Simulation summary

Crystal  Space group  Method  Remark  Formation energy [eV/atom]
Nb6CuAsP  P-6  AM05  -  -0.4
trigonal F6 Na1 Rh1 Sr1  P312, trigonal  WC  doubtful: it includes the strain energy of another functional's geometry  -2.8
potassium lithium zinc telluride KLiZnTe<sub>2</sub>  I-4m2  r²SCAN+D3(BJ)-ATM  -  -1.0
intermetallic CaMgCu  Pbcm  r2SCAN  -  -0.1